Computed values

r2SCAN+U gives trirutile iron tellurate a misfit strain for the best simple symmetry-preserving match to Ni(001) of 6.5 %.
r2SCAN+U predicts that AgFeO2 [I-42d] has a misfit strain for the best simple symmetry-preserving match to Ni(001) of 3.0 %.
r2SCAN+U predicts that LiFeO2 (lithium iron(III) oxide) [P-4n2, #118] has a misfit strain for the best simple symmetry-preserving match to Ni(001) of 0.4 %.
r2SCAN+U predicts that NaFeO2 [P41212] has a misfit strain for the best simple symmetry-preserving match to Ni(001) of 11.6 %.